{"formula": "the gas-phase dissociative electron attachment e⁻ + WO2H(OiPr) → W(O)H(OiPr) + O⁻", "xc": "B2GP-PLYP-D3(BJ)//ωB97X-D3(BJ)", "remark": "not checked against measurements", "thermochemical threshold energy at 0 K [eV]": 6.29}
{"formula": "gas-phase electron-impact dissociative ionization e + GaF(NH2) → GaF⁺ + NH2 + 2e", "xc": "B2GP-PLYP-D3(BJ)//ωB97X-D3(BJ)", "remark": "not checked against measurements", "thermochemical threshold energy at 0 K [eV]": 11.73}